DFT results

orthorhombic Hg3Pb2SeTe4 in Imm2 (+3.6% shear, axes [001] and [100]) was studied in HSE, where its computed lowest direct band-gap energy E_dir equals 1.224 eV.
trigonal GaInPAs in P3m1 was studied in r2SCAN+D3(BJ), where its computed lowest direct band-gap energy E_dir equals 0.290 eV.
cubic NaTaO3 in Pm-3m (+3% uniaxial strain along [001]) was studied in PBE+SOC, where its computed lowest direct band-gap energy E_dir equals 2.676 eV. Experimentally, unstrained NaTaO3 (perovskite, Pnma) has a band gap of 4.0 eV (approximate).
Mg3Ti2O7 in Cmc21 (+2.4% biaxial strain in the (001) plane) was studied in HSE, where its computed lowest direct band-gap energy E_dir equals 4.411 eV.